First-principles data

Task: estimate the DFT-LDA result for CuAu-type In₀.₅Ga₀.₅P (remark: doubtful: it includes the strain energy of another functional's geometry).
Answer: energy of mixing ΔE_mix (reference states: InP and GaP, both in space group F4̄3m) 24.21 meV atom⁻¹